First-principles data

* NaIrS2 in R-3m: r2SCAN meta-GGA V/N 17.8 Å3/atom
* Heusler InNi2Mg(110) surface, spin-restricted: DFT (PBEsol) work function 4.32 eV
* Sc4AsS3 in R-3m, #166: r²SCAN+rVV10 total magnetic moment per atom 0.00 μB per atom
* Mn5Te4O12Cl2 in P21/c, #14: r²SCAN+U+rVV10 (remark: the magnetic order is undecided) total magnetic moment per atom 0.22 μB per atom
* cadmium arsenide (CdAs2) in I4122, #98: r2SCAN meta-GGA compression modulus 44 GPa
* Mn2Rh intermetallic in Cmcm, #63: r2SCAN meta-GGA G 80 GPa, E 200 GPa
* NbV3O8 in Cm: r²SCAN+U max. atomic moment 1.38 μB, saturation magnetic polarisation Js 0.00 T, E(lowest non-FM order) − E(FM) -2 meV per magnetic atom
* Ca2Cu3Si5 in Ibam: HSE06 hybrid DFT calculated bandgap 0.00 eV
* SrReO4 in P21/c: r2SCAN meta-GGA E_f -2.35 eV/atom
* AlIn2AsS3(310) surface in Cm, #8: r²SCAN+rVV10 surface energy per unit area 0.57 J m-2
* CaFe2O4-type Ga2CaO4(001) surface: r2SCAN meta-GGA surface energy per unit area 1.31 J m-2
* FeCu4La4BaO13 in P4/m, #83: r²SCAN+rVV10 total magnetic moment per atom 0.00 μB per atom
* alpha-GaF3: r2SCAN meta-GGA total magnetic moment per atom 0.00 μB per atom
* antiperovskite InLa3N in Pm-3m, #221: r2SCAN meta-GGA G 45 GPa, E 112 GPa
* orthorhombic VCaO3, double counting: following, kelvin: 600: r²SCAN+DMFT at 600 K, paramagnetic Eg (DMFT, paramagnetic) 0.0 eV
* FeNbTe2 in P21/c: r²SCAN+rVV10 E_f -0.36 eV/atom
* ScFeP in Pnma: PBEsol+DMFT at 600 K with a fixed double counting, paramagnetic Eg (DMFT, paramagnetic) 0.0 eV, DFT+DMFT mass enhancement factor 2.93, Sommerfeld coefficient γ per formula unit from DMFT 33.1 mJ/(mol K²), largest instantaneous local magnetic moment along one axis from DMFT 2.11 μB, maximum single-axis long-lived local moment of the paramagnetic phase from DMFT 1.39 μB
* strontium rhodium germanide (SrRhGe2) in Cmcm, #63: r2SCAN meta-GGA G 23 GPa, E 63 GPa
* CoZnSi2O6 in C2/c, #15: r²SCAN+U max. atomic moment 2.62 μB, saturation magnetic polarisation Js 0.00 T, E(lowest non-FM order) − E(FM) -1 meV per magnetic atom
* roaldite (Fe4N): r2SCAN meta-GGA magnetic polarization (J = μ_0M) from r2SCAN 2.32 T
* Zr3Ti2Si3 in P63/mcm: derived from r²SCAN and from the RPA on formation and cohesion (on r²SCAN's orbitals) unsigned error in the DFT E_form relative to RPA 0.044 eV/atom
* iron aluminum boride (Fe3Al2B2) in Cmmm, #65: r²SCAN+DMFT at 600 K with a fixed double counting, paramagnetic Eg (DMFT, paramagnetic) 0.0 eV, instantaneous local moment (DFT+DMFT) 1.75 μB, long-lived local magnetic moment (DMFT) 0.58 μB
* iron cobalt boride (FeCoB2) in P21/m, #11: r2SCAN meta-GGA G 158 GPa, E 396 GPa
* MgTiRh intermetallic in P4/nmm, #129: r2SCAN meta-GGA E_f -0.60 eV/atom
* C6N4(11-1) surface in P21/c, #14: r²SCAN+D4 surface energy per unit area 0.14 J m-2
* MgInAlTe4 in I-4: r²SCAN+rVV10 ρ_calc 4.80 g/cm^3, formation energy with respect to competing phases 9 meV atom⁻¹, cohesive energy 3.24 eV/atom
* SrCaSn intermetallic in Pnma, #62, (100) facet: r²SCAN+rVV10 ionization potential (IP) 2.44 eV
* chromium titanium oxide (CrTiO4) in I41md, #109: r²SCANh calculated direct band gap 0.77 eV, ρ_calc 4.62 g/cm^3, formation energy with respect to competing phases 49 meV atom⁻¹
* ZrCoGa intermetallic in P-62m, #189: r2SCAN meta-GGA E_f -0.53 eV/atom
* Bi4SeS2(0001) surface in R-3m, #166: r²SCAN+rVV10 surface energy per unit area 0.20 J m-2
* chalcopyrite GaAgTe2: the relaxation of a second structure type (r²SCAN+rVV10) DFT bandgap difference (α-NaFeO2 type minus original structure) -0.78 eV, V(α-NaFeO2 type)/V(original phase) − 1 -19.2 %
* HfZr5N6 in P63/mcm, (11-20) surface: r2SCAN meta-GGA surface energy per unit area 2.12 J m-2